First-principles data

pristine Ru(0001), reaction RuO4 → RuO3* + O* at a full inhibitor layer of butyltrihydroxysilane (bound by Si(nBu)(OH)3 → SiC4H11O3* + ½ H2; 5.1 per nm²), less one molecule per cell,, A = 1.57 nm², P = 10 Pa
functional: transition-state theory on r2SCAN+rVV10
remark: not checked against measurements; from a constrained structure, not a true saddle; the adsorbed precursor is ionized, so this holds only at about one per cell; the reference layer relaxed to a lower form; the top may be a constrained point on the way into the layer; with estimated vibrations
log10 of the net rate per site in s⁻¹ at 150 °C, for this reaction in the absence of competing ones: 3.3
log10 of the net rate per site in s⁻¹ at 250 °C, for this reaction in the absence of competing ones: 4.1
log10 of the net rate per site in s⁻¹ at 350 °C, for this reaction in the absence of competing ones: 4.0

a-HfO2 with a surface OH coverage of 6.7 per nm², trimethylgallium adsorbed on a full inhibitor layer of butanethiol (bound by BuSH + OH* → C4H9S* + H2O; 3.3 per nm²), in-plane cell area 1.19 nm²
functional: rev-vdW-DF2//r2SCAN+rVV10
remark: not checked against measurements; one patch of a glass that a learned potential made
adsorption energy for molecular (undissociated) adsorption, negative if favorable: -0.83 eV

amorphous Al2O3 with 7.2 OH per nm², carrying the product of Ru(chd)(CO)3 → Ru(chd)(CO)2* + CO, H2 adsorbed, 1.11 nm² cell
functional: transition-state theory on r2SCAN+rVV10
remark: not checked against measurements; one patch of a glass that a learned potential made; the slab has a lower form
Ea(molecular desorption, 250 °C) in the Arrhenius rate law: 0.02 eV
log10(A_des / s⁻¹) for molecular desorption at 250 °C: 13.2
log10[k_des,mol (s⁻¹)] at 250 °C: 13.0
log10[k_des,mol (s⁻¹)] at 350 °C: 13.0
log10[k_des,mol (s⁻¹)] at 450 °C: 13.0

amorphous Si3N4 with surface densities of 4.3 NH2 and 4.3 NH per nm², reaction N-H* + Hf(NMe2)4 → N-Hf(NMe2)3* + HNMe2 (Hf(NMe2)4 = tetrakis(dimethylamido)hafnium) at a full inhibitor layer of pinacolborane (bound by HBpin + H* → BC6H12O2* + H2; 1.7 per nm²), less one molecule per cell,, in-plane cell area 1.16 nm²
functional: ωB97M-V//r2SCAN+rVV10
remark: not checked against measurements; its edge-sharing tetrahedra may be unusually reactive; one patch of a glass that a learned potential made; the slab has a lower form
transition-state energy referenced to the reactants at infinite separation: -1.22 eV
inhibitor-induced shift in transition-state energy (inhibited minus uninhibited surface, each at its best site): -0.23 eV
ΔE_rxn (separated reactants → adsorbed products): -1.44 eV
reaction energy including product desorption, relative to the separated reactants: -0.72 eV

bare Cu(111), reaction Ru(EtCp)2 → C14H17Ru* + H* (by C-H scission; Ru(EtCp)2 = bis(ethylcyclopentadienyl)ruthenium) at a full inhibitor layer of 1,2,4-triazole (bound by triazole → C2H2N3* + ½ H2; 5.4 per nm²), less one molecule per cell,, 1.48 nm² cell, gas at 10 Pa
functional: transition-state theory on r2SCAN+rVV10
remark: not checked against measurements; an unconfirmed saddle; assumes that the H is carried off; the inhibitors move aside, over an unknown barrier; with estimated vibrations
log10 of the net rate per site in s⁻¹ at 150 °C, for this reaction in the absence of competing ones: -14.6
log10 of the net rate per site in s⁻¹ at 250 °C, for this reaction in the absence of competing ones: -11.9
log10 of the net rate per site in s⁻¹ at 350 °C, for this reaction in the absence of competing ones: -10.1

bare cubic TaN(100), distorted, reaction MoCl5 → MoCl4* + Cl* at a full inhibitor layer of 3-hexyne (bound by hexyne → C6H9* + ½ H2; 3.2 per nm²), 1.54 nm² cell
functional: r2SCAN+rVV10
remark: not checked against measurements; from a constrained structure, not a true saddle; the adsorbed precursor is ionized, so this holds only at about one per cell; the ideal slab's distortion is peculiar to this cell; the inhibitors move aside, over an unknown barrier; the top may be a constrained point on the way into the layer
activation barrier from the adsorbed state: 1.45 eV

methylated a-SiO2 (SiOCH model) with 2.8 Si-CH3 and 1.4 OH per nm², reaction Ru(tmm)(CO)3 → Ru(tmm)(CO)2* + CO (Ru(tmm)(CO)3 = tricarbonyl(trimethylenemethane)ruthenium) at a full inhibitor layer of (3-aminopropyl)triethoxysilane (bound by APTES + H* → SiC7H18NO2* + C2H6O; 0.7 per nm²), in-plane cell area 1.45 nm²
functional: ωB97M-V//r2SCAN+rVV10
remark: not checked against measurements; one patch of a glass that a learned potential made; the slab may have a lower form
transition-state energy referenced to the reactants at infinite separation: 1.02 eV
activation barrier from the adsorbed state: 1.74 eV
inhibitor-induced shift in transition-state energy (inhibited minus uninhibited surface, each at its best site): -0.09 eV
ΔE_rxn (separated reactants → adsorbed products): 0.88 eV
reaction energy including product desorption, relative to the separated reactants: 1.10 eV

(110)-oriented silicon terminated with one hydrogen per topmost surface atom, reaction Si-H* + RuCp2 → Si-Ru(C5H5)* + CpH (RuCp2 = bis(cyclopentadienyl)ruthenium), in-plane cell area 1.25 nm²
functional: rev-vdW-DF2//r2SCAN+rVV10
remark: not checked against measurements; other bonds change too
reaction energy including product desorption, relative to the separated reactants: 0.93 eV

pristine W(110), reaction [C6H5N]H* + Ta(NtBu)(NMe2)3 → [C6H5N]Ta(NtBu)(NMe2)2* + HNMe2 (Ta(NtBu)(NMe2)3 = (tert-butylimido)tris(dimethylamido)tantalum) at a full inhibitor layer of aniline (bound by aniline → C6H6N* + ½ H2; 2.7 per nm²), less one molecule per cell,, A = 1.48 nm², P = 10 Pa
functional: transition-state theory on rev-vdW-DF2//r2SCAN+rVV10
remark: not checked against measurements; from a constrained structure, not a true saddle; its electronic state is in doubt; with estimated vibrations
log10 of the net rate per site in s⁻¹ at 150 °C, for this reaction in the absence of competing ones: -2.6
log10 of the net rate per site in s⁻¹ at 250 °C, for this reaction in the absence of competing ones: -3.4
log10 of the net rate per site in s⁻¹ at 350 °C, for this reaction in the absence of competing ones: -4.0

bare Ru(0001) versus amorphous SiO2 with 4.1 Si-CH3 per nm², initial uptake of bis(cyclopentadienyl)ruthenium with no inhibitor, partial pressure of the precursor: 10 Pa
functional: transition-state theory on rev-vdW-DF2//r2SCAN+rVV10 (no better than guessing on published processes)
remark: this method missed its lab check on sticking probabilities; first steps on ideal surfaces, not a film's selectivity; one patch of a glass that a learned potential made; the limits are for a further step that takes 1 s or no time; the slab may have a lower form; this approach missed its lab check on selectivity; uptake on Ru(0001) may be too high; uptake on methylated SiO2 may be too low
lower limit of log10 of the uptake rate on Ru(0001) over that on methylated SiO2 (150 °C): 53.1
lower limit of log10 of the uptake rate on Ru(0001) over that on methylated SiO2 (250 °C): 43.7
lower limit of log10 of the uptake rate on Ru(0001) over that on methylated SiO2 (350 °C): 37.3
upper limit of log10 of the uptake rate on Ru(0001) over that on methylated SiO2 (150 °C): 62.4
upper limit of log10 of the uptake rate on Ru(0001) over that on methylated SiO2 (250 °C): 53.6
upper limit of log10 of the uptake rate on Ru(0001) over that on methylated SiO2 (350 °C): 47.7

bare (100) face of TiN, reaction Mo(cht)(CO)3 → C10H7MoO3* + H* (by C-H scission, on the surface's metal atoms; Mo(cht)(CO)3 = tricarbonyl(cycloheptatriene)molybdenum) at a full inhibitor layer of trimethoxy(propyl)silane (bound by Si(nPr)(OMe)3 → SiC5H13O2* + CH3O*; 1.7 per nm²), A = 1.78 nm², P = 10 Pa
functional: transition-state theory on rev-vdW-DF2//r2SCAN+rVV10
remark: not checked against measurements; an unconfirmed saddle; with estimated vibrations
Arrhenius activation energy of the reaction from the adsorbed state at 250 °C: 1.91 eV
log10 of the rate constant from the adsorbed state in s⁻¹ at 250 °C: -5.3
log10 of the reverse rate constant in s⁻¹ at 250 °C: 9.5
log10 of the reactive sticking coefficient at 250 °C: -19.4

hydroxylated hexagonal La2O3(0001), with 10.0 OH per nm², reaction HfCl4 → HfCl3* + Cl* at a full inhibitor layer of aniline (bound by aniline + OH* → C6H6N* + H2O; 3.3 per nm²), less one molecule per cell,, 1.20 nm² cell
functional: HSE06-D3(BJ)//r2SCAN+rVV10
remark: not checked against measurements; from a constrained structure, not a true saddle; the inhibitors move aside, over an unknown barrier; the slab has a lower form; the surface has many forms, and lower ones may exist
transition-state energy referenced to the reactants at infinite separation: -1.58 eV
activation barrier from the adsorbed state: 0.38 eV
inhibitor-induced shift in transition-state energy (inhibited minus uninhibited surface, each at its best site): 1.98 eV